Calculated properties

DFT (PBEsol) predicts that Tm2Zn17 (R-3m, #166) has an energy to lift an f electron into the empty bands, in the Hubbard-I limit of 5.1 eV.

DFT (PBEsol) predicts that Nd2Ti3O9 (C2/m, #12) has an energy to lift an f electron into the empty bands, in the Hubbard-I limit of 6.6 eV.

DFT (PBEsol) predicts that YbGa3 (Pm-3m, #221) has an energy to lift an f electron into the empty bands, in the Hubbard-I limit of 5.6 eV.

DFT (PBEsol) predicts that CsTmS2 (P63/mmc) has an energy to lift an f electron into the empty bands, in the Hubbard-I limit of 5.9 eV.

DFT (PBEsol) gives Yb3Rh3Ga8 (Immm, #71) an energy to lift an f electron into the empty bands, in the Hubbard-I limit of 6.0 eV.

DFT (PBEsol) gives Yb3AlC (Pm-3m, #221) an energy to lift an f electron into the empty bands, in the Hubbard-I limit of 5.7 eV.

DFT (PBEsol) predicts that Ca2YbIn2H2 (I4/mmm) has an energy to lift an f electron into the empty bands, in the Hubbard-I limit of 0.4 eV.

DFT (PBEsol) gives YbNi2Al3 (P6/mmm, #191) an energy to lift an f electron into the empty bands, in the Hubbard-I limit of 5.7 eV.